Calculated properties

- Zn at the Rh/TaN coincidence phase boundary, (111) plane of Rh against the Ta-terminated (0001) plane of WC-type TaN, one solute atom per 1.00 nm², matched at 16:13 surface cells, rotated by 13.9°, TaN strained by 1.5% and 1.5%: r2SCAN meta-GGA (remark: not checked against measurements; an idealized interface, with no sites tried inside the TaN) solute segregation energy to the lowest-energy site from a substitutional site in bulk Rh (negative if bound) -0.15 eV
- Sn in the Σ5 (001) twist grain boundary of FCC Rh, substituting on the most compressed Rh site, one solute atom per 0.72 nm²: r2SCAN meta-GGA (remark: this method missed its lab check) E_seg relative to a substitutional site in bulk Rh (negative if bound) 0.14 eV